Computed values

Task: estimate the GGA-PBEsol result for Zr₅SnSi₂ (I4/mcm).
Answer: volume 19.8 Å^3/atom

Q: What does CHGNet 0.3.0 (machine-learned potential) give for Pb₃SnTe₄ (C2/m) (-1% biaxial strain in the (001) plane)?
A: The volume is 34.7 Å^3/atom.

Task: estimate the r2SCAN+D3(BJ) result for AgC₆F₅ (Cmcm) (+1.12% shear strain between [001] and [100]).
Answer: harmonic average of the effective mass of holes over crystal directions 0.961 m_e, energy difference ΔE with respect to the unstrained lattice 0.026 meV atom⁻¹ and σ_shear 0.043 GPa

Task: estimate the SCAN result for Sn₄SSe₃ (C2/m) (-1.6% uniaxial strain along [001]).
Answer: energy difference ΔE with respect to the unstrained lattice 1.384 meV atom⁻¹ and uniaxial normal stress (compression negative) -0.991 GPa